DFT results

When Na2CaUSe4 (P2/m) is calculated with HSE06, the calculated energy gap is 2.2 eV. When Fr₂Pd₃S₄ (Fmmm) is calculated with HSE06, the calculated energy gap is 2.4 eV.